CaMgNb2O6 in R3 was studied in r²SCAN, where its site magnetic moment (max.) equals 0.53 Bohr magnetons, its Js equals 0.20 T, its magnitude of the spin polarization at the Fermi level equals 100 % and its energy gain of the FM state over the most stable alternative spin configuration equals 30.8 meV per magnetic atom.